Calculations on substitutional Ru on the Zr site (Ru_Zr) (site 1 of 4) in Zr₅Te₆ (space group P3̄m1) (1 in 15) with hybrid DFT (HSE06) yield a density of states N(E) averaged over approximately E_F ± 0.4 eV of 0.489 states/eV per atom.
Calculations on a neutral S vacancy (V_S) (site 3 of 7) in HgCd₇S₇Se (space group R3m) (48-atom cell) with DFT (r2SCAN) yield a mean outward displacement of first-shell atoms from the defect site of -0.277 angstrom and a maximum host-atom displacement of 0.620 angstrom.
With hybrid DFT (HSE06), we obtain for substitutional Sb on the Bi site (Sb_Bi) (site 1 of 2) in Bi₄SnLa₈Te₃ (space group R3̄m) (1 in 8) a density of states N(E) averaged over approximately E_F ± 0.4 eV of 0.266 states/eV per atom.
With r2SCAN+rVV10, we obtain for Nb₂Ta₃N₅ (space group P6̄m2) a density of states N(E) averaged over approximately E_F ± 0.4 eV of 0.079 states/eV per atom.
With DFT (r2SCAN), we obtain for a neutral Al antisite on the Cu site (Al_Cu) (10-fold site) in Al₂Cu₉Y₃ (space group C2/m) (28-atom cell) a density of states N(E) averaged over approximately E_F ± 0.4 eV of 0.472 states/eV per atom.
With SevenNet-0 (machine-learned potential), we obtain for Al₄PtNiIr₄Mn₂Hf₄ (space group I4̄2m) a V/N of 15.3 Å³/atom.
Calculations on a neutral Rb antisite on the Cs site (Rb_Cs) in K₂RbCsCl₄ (space group P2/m) (32-atom cell, from the pure elements) with r2SCAN+D3(BJ)-ATM yield an E_form of -0.02 eV.
Calculations on the (100) surface of Rb2NiCl5 (space group I4mm) (17.6 Å film) with DFT-LDA yield a net magnetization of 0.12 Bohr magnetons per atom.
Calculations on a neutral Ga-on-Al antisite in a sheet of GaAlS3 (20-atom cell) with mTASK yield an electron affinity (EA) of 3.63 eV.
With HSE12s+SOC, we obtain for the (112̄0) surface plane of Cu₂YLaSi₂ (space group P3̄m1) (4.1 Å film) (remark: doubtful: the cells may differ in a second way, such as a distortion that only some of them made, so their differences needn't come from the stated change) a density of states N(E) averaged over approximately E_F ± 0.2 eV of 0.323 states/eV per atom.
With MS2, we obtain for SiTe (silicon monotelluride) (space group Cmc2₁) (remark: doubtful: it includes the strain energy of another functional's geometry) an enthalpy of formation of 0.03 eV/atom.
Calculations on the (100) surface plane of MnCr₂V (space group I4/mmm) (4.0 Å film) with hybrid DFT (HSE06) (remark: doubtful: it includes the strain energy of another functional's geometry) yield a surface energy per unit area of 3.57 J m⁻².